| Compound | Space group | Case | Functional | Remark | Result |
|---|---|---|---|---|---|
| isolated K atom on substrate-free 1T-ZrS$_{2}$ single layer with a cross-layer S vacancy pair on nearest-neighbour top and bottom sites | - | at the saddle point for penetration through the sheet | r2SCAN+rVV10 | - | d$_{⊥}$ from the sheet mid-plane 0.12 Å; Bader effective charge of K, positive for electron loss 0.80 e; Hirshfeld spin moment of K 0.01 μ_B; total spin moment of the cell 1 μ_B; minimum K–S distance 2.90 Å; minimum K–Zr distance 3.38 Å |
| single F-for-O substitution in an amorphous oxide with cation composition In:Ga:Zn = 2:3:1 | - | - | HSE06 (relaxed in HSE06) | a learned potential made the glass; not checked against measurements; some of its traps are shallow in r2SCAN, and may ionise in a larger cell | standard deviation among sites of the thermodynamic charge transition level (+1/-1) 0.40 eV |
| Nb$_{5}$GaSn$_{2}$ | I4/mcm | r2SCAN-relaxed structure | HSE06 + Boltzmann transport with a constant mean free path | the same calculation in r2SCAN missed its lab check | weak-field ordinary Hall coefficient at 295 K with the magnetic field along the a axis 1.13 ×10⁻¹⁰ m³/C; low-field ordinary Hall coeff. (295 K, B ∥ c, n-type negative) -7.03 ×10⁻¹⁰ m³/C; low-field ordinary Hall constant at 295 K, averaged over field directions (positive if hole-like) -1.59 ×10⁻¹⁰ m³/C |
| gaseous CrOCl4 | - | name: tetrachlorooxochromium | binary-encounter-Bethe (BEB) theory on Hartree-Fock orbitals with an ωB97M-V threshold | not checked against measurements; its ionization threshold is unsure; Hartree-Fock's electronic state may differ from DFT's; spin-contaminated | σ$_{ion}$ (total, electron impact, 12 eV) 0.114 Å²; σ$_{ion}$ (total, electron impact, 15 eV) 1.35 Å²; σ$_{ion}$ (total, electron impact, 20 eV) 4.60 Å²; σ$_{ion}$ (total, electron impact, 30 eV) 9.47 Å²; σ$_{ion}$ (total, electron impact, 50 eV) 13.9 Å²; σ$_{ion}$ (total, electron impact, 70 eV) 15.1 Å² |
| freestanding (001)-oriented Hf$_{0.5}$Zr$_{0.5}$O$_{2}$ thin film 6 cation layers thick, cut from the ferroelectric orthorhombic Pca2_1 phase | - | polar axis c, Hf and Zr in alternate planes, with 1 × (O replaced by N on the positive face and O replaced by F on the negative face) per 26 Å² cell | one-shot HSE06 on r2SCAN+rVV10 orbitals and geometries | not checked against measurements; the k-mesh can miss a band edge | ionization potential of the positively poled surface 8.00 eV; ionisation energy at the polarisation's negative face 7.55 eV; χ (P⁺ surface) 3.46 eV; EA (negative polar face) 3.01 eV; computed E$_{gap}$ (counting any surface states) 4.54 eV |
| CH3NH adsorbed on Rh(111) | - | - | rev-vdW-DF2 | this method missed its lab check | reaction energy to form it from the gases CH$_{4}$, NH$_{3}$ and H$_{2}$ 0.33 eV |
| gas-phase ion-pair formation e⁻ + Ru(CO)4(PMe3) → Ru(CO)4⁻ + PMe3⁺ + e⁻ | - | - | r2SCAN-D4//ωB97X-D3(BJ) | not checked against measurements | thermochemical reaction threshold ΔE(0 K) 7.41 eV |
| gaseous RuMeF3 | - | name: trifluoro(methyl)ruthenium | r2SCAN-D4//ωB97X-D3(BJ) | not checked against measurements | anion VDE 3.49 eV |
| amorphous MoO$_{3}$, OH coverage 4.1 nm⁻² (native MoOx model) | - | reaction [C2H5O]* + Hf(NMe2)4 → NMe2* + [C2H5O]Hf(NMe2)3 (Hf(NMe2)4 = tetrakis(dimethylamido)hafnium) at a full inhibitor layer of ethanol (bound by EtOH + OH* → C2H5O* + H2O; 3.4 per nm²), simulation cell cross-section 1.46 nm² | optB88-vdW//r2SCAN+rVV10 | not checked against measurements; from a constrained structure, not a true saddle; one patch of a glass that a learned potential made | transition-state energy relative to the separated reactants -1.71 eV |
| thermal ALD of IrSi on Si-terminated IrSi(011) (axes b < a < c) from Ir(CH2CHCH2)3, then SiH2I2 | - | doses: 10 Pa for 2 s then 100 Pa for 10 s, with 5 s purges | a mean-field microkinetic model on rev-vdW-DF2 (worse than guessing on published processes) | this model missed its lab check; growth from the precursor alone may be false; the model has no sink for the precursor's carbon, so any that stays limits growth; some by-products' volatility is assumed; by-products leave only because the model's crowding weakens their binding; unlimited, CVD-like growth from an endless supply of gas, off the film's composition, with solid C favoured | net areal density of Ir atoms added per cycle at 300 °C 8.6 atoms/nm²; net areal density of Si atoms added per cycle at 300 °C 14 atoms/nm²; net areal density of Ir atoms added per cycle at 400 °C 430 atoms/nm²; net areal density of Si atoms added per cycle at 400 °C 710 atoms/nm² |
| MoSi$_{2}$ | I4/mmm | suspended (001)-oriented film, 0.78 nm in thickness,, 6 atomic layers, Si termination top and bottom, bulk-truncated d$_{12}$(Si–Mo) = 1.29 Å, ordered H adatoms (9.7 nm⁻²) on the top face only, 300 K, I ∥ [110] | RPBE on rescaled r2SCAN geometries | not checked against measurements | ballistic Landauer conductance per width 6.72 G₀/nm; Sharvin conductance per unit area 0.661 ×10¹⁵ S/m²; ballistic conductance per unit area normalised by its bulk value 5.71; fraction of bulk conductivity at the same constant scattering time 3.64 |
| Ga/Ta co-substituted anatase TiO$_{2}$ with 1 Ga and 1 Ta on the Ti sublattice per 16 f.u. | - | energetically preferred among the configurations studied, mechanically free, space group No. 25 (Pmm2) | r2SCAN+rVV10 | not checked against measurements | min. lattice const. 3.778 Å; length of the intermediate cell axis 3.780 Å; largest unit cell length 9.591 Å; volume per f.u. 34.24 Å3; largest displacement magnitude u$_{max}$ from ideal positions 0.08 Å |